DFT results

| crystal | symmetry | functional | static dielectric constant |
|---|---|---|---|
| LaB₃O₆ | C2/c, no. 15 | r²SCAN | 9 |